First-principles data

Al (Fm-3m), (111) cleavage through a layer of substitutional Au on Al sites, Au coverage 3.63 atoms nm⁻² or 1 per 4 primitive 1×1 cells, no net cell charge, cleavage through a 2.30 Å interlayer gap by r2SCAN+rVV10 on r2SCAN geometries (remark: not checked against measurements) => change in rigid work of separation per Au atom relative to the pure crystal -0.21 eV, ideal cleavage strength (rigid separation, estimated at the opening where the r2SCAN stress peaks) 13.2 GPa, relative change in maximum cleavage stress with respect to the pristine crystal, estimated at the separation where the r²SCAN traction peaks -5.7 %